Compound  Symmetry  Case  Functional  Result  lab value
Mn₂BaGeAs  P4/mmm  -  r2SCAN  density ρ 5.77 g/cm^3; energy above the lowest-energy combination of other phases 27 meV per atom; atomisation energy per atom 3.76 eV/atom; electronic density of states at the Fermi level N(EF) 0.09 per eV per atom  -
CsLuSnS4  P21/m  -  r²SCAN+rVV10  density ρ 4.41 g/cm^3; energy above the lowest-energy combination of other phases 4 meV per atom; atomisation energy per atom 4.47 eV/atom  -
Hf₂Lu₂S₃  P3̄m1  no spin  PBE  density ρ 9.70 g/cm^3; atomisation energy per atom 5.70 eV/atom; electronic density of states at the Fermi level N(EF) 0.63 per eV per atom  -
SnAcN  C2/m  -  PBEsol  density ρ 8.31 g/cm^3; electronic density of states at the Fermi level N(EF) 0.15 per eV per atom  -
Ir₂Ta₃Si₃  Cmcm  -  PBE  density ρ 13.77 g/cm^3; energy above the lowest-energy combination of other phases 82 meV per atom; atomisation energy per atom 7.26 eV/atom; electronic density of states at the Fermi level N(EF) 0.55 per eV per atom  -
MgPb5  P4/mcc  -  r2SCAN  density ρ 9.73 g/cm^3; energy above the lowest-energy combination of other phases 68 meV per atom; atomisation energy per atom 2.61 eV/atom; electronic density of states at the Fermi level N(EF) 0.57 per eV per atom  -
chalcopyrite GaCuTe₂  I4̄2d  -  r2SCAN  density ρ 5.90 g/cm^3; energy above the lowest-energy combination of other phases -36 meV per atom; atomisation energy per atom 3.16 eV/atom  density = 5.95 g/cm³ (chalcopyrite, 298 K), cohesive energy = 3.239 eV per atom (heat of atomization)
EuBiO4  C2/c  -  r²SCAN+rVV10  density ρ 8.73 g/cm^3; energy above the lowest-energy combination of other phases 14 meV per atom; atomisation energy per atom 4.71 eV/atom  -
trigonal Te  -  -  PBE  density ρ 6.04 g/cm^3; energy above the lowest-energy combination of other phases 0 meV per atom; atomisation energy per atom 2.42 eV/atom  density = 6247 kg/m³ (hexagonal), cohesive energy = 196.73 kJ/mol (atomisation enthalpy at 298 K)
chalcopyrite In₀.₅Ga₀.₅P  -  -  r2SCAN  density ρ 4.48 g/cm^3; energy above the lowest-energy combination of other phases 12 meV per atom; atomisation energy per atom 3.44 eV/atom  -
Mn₂YO₄  P1̄  -  r2SCAN  density ρ 5.55 g/cm^3; energy above the lowest-energy combination of other phases 40 meV per atom; atomisation energy per atom 5.81 eV/atom  -
SnMgLiCs  Pmn2₁  -  r2SCAN  density ρ 3.31 g/cm^3; energy above the lowest-energy combination of other phases 3 meV per atom; atomisation energy per atom 2.13 eV/atom  -